formula; symmetry; system; theory; result
zinc-blende aluminium phosphide; -; +0.75% biaxial strain in the (001) plane; PET-OMAD-S (machine-learned potential); lowest zone-centre optic mode frequency (negative when imaginary) 427.0 1/cm
chair graphane (CH); -; +4.5% shear strain between [11-20] and [1-100]; PBE+D3(BJ); "lowest zone-centre optic mode frequency (negative when imaginary) 1121 1/cm; ⟨ε∞⟩ 3.504"
NaLiTa2O6; R3; -; GGA-PBE; "lowest zone-centre optic mode frequency (negative when imaginary) 120.2 1/cm; ⟨ε∞⟩ 4.975; direction-averaged n(0) 2.231; birefringence n∥ − n⊥ relative to the optic axis -0.005"
titanium monosilicide (TiSi); No. 65; -; GGA-PBE; lowest zone-centre optic mode frequency (negative when imaginary) 123.3 1/cm
Ge3C5; No. 8; -; GFN1-xTB (tight binding); lowest zone-centre optic mode frequency (negative when imaginary) -196.8 1/cm
L12 Ir3Ta; No. 221; +2.25% biaxial strain in the (001) plane; r²SCAN; lowest zone-centre optic mode frequency (negative when imaginary) 104.9 1/cm
L12 Ag3Mg; Pm-3m; -; PET-OMAD-S (machine-learned potential); lowest zone-centre optic mode frequency (negative when imaginary) 107.8 1/cm
CuCo; No. 166; -; PET-OMat-S (machine-learned potential); lowest zone-centre optic mode frequency (negative when imaginary) 126.7 1/cm
wurtzite indium(III) arsenide; -; -; SevenNet-0 (machine-learned potential); lowest zone-centre optic mode frequency (negative when imaginary) 43.99 1/cm
lithium tetraiodoaluminate (LiAlI4); No. 115; -; PET-OMat-S+D3(BJ) (machine-learned potential); lowest zone-centre optic mode frequency (negative when imaginary) 33.99 1/cm
NbTaP2; No. 44; +3% biaxial strain in the (001) plane, other dimensions held; GGA-PBEsol; lowest zone-centre optic mode frequency (negative when imaginary) 146.4 1/cm
carbon (C); No. 227; +2% biaxial strain in the (001) plane; AIREBO (force field); lowest zone-centre optic mode frequency (negative when imaginary) 1514 1/cm
tin(II) selenide (SnSe); -; nanosheet; GGA-PBE; lowest zone-centre optic mode frequency (negative when imaginary) 48.65 1/cm
CrV2N3; No. 71; -; SevenNet-l3i5 (machine-learned potential); lowest zone-centre optic mode frequency (negative when imaginary) -134.4 1/cm
HfSn3O8; No. 148; -; GGA-PBE; lowest zone-centre optic mode frequency (negative when imaginary) -117.6 1/cm
rock-salt titanium mononitride; No. 225; +2% biaxial strain in the (001) plane; GGA-PBE; lowest zone-centre optic mode frequency (negative when imaginary) 442.7 1/cm
Mg3Sb2; P-3m1; +0.5% biaxial strain in the (11-20) plane; PET-OMat-S (machine-learned potential); lowest zone-centre optic mode frequency (negative when imaginary) 70.45 1/cm
cubic Laves phase Pt2Ca; -; -; GGA-PBE; lowest zone-centre optic mode frequency (negative when imaginary) 68.08 1/cm
tetragonal LaC2; I4/mmm; at 2 GPa; GGA-PBE; lowest zone-centre optic mode frequency (negative when imaginary) 283.2 1/cm
GaInCu2O4; No. 164; -1.2% biaxial strain in the (0001) plane; GGA-PBE; lowest zone-centre optic mode frequency (negative when imaginary) 44.46 1/cm
lithium bismuthate (LiBiO3); No. 167; -; SevenNet-l3i5 (machine-learned potential); lowest zone-centre optic mode frequency (negative when imaginary) -151.8 1/cm
NbRuO4; No. 65; -; MACE-MPA-0 (machine-learned potential); lowest zone-centre optic mode frequency (negative when imaginary) -98.80 1/cm
MgPbSeTe; No. 156; -; GGA-PBEsol; "lowest zone-centre optic mode frequency (negative when imaginary) 12.81 1/cm; ⟨ε∞⟩ 7.922; direction-averaged n(0) 2.815"
NbTaTi2Se8; No. 12; -; SevenNet-0 (machine-learned potential); lowest zone-centre optic mode frequency (negative when imaginary) -39.78 1/cm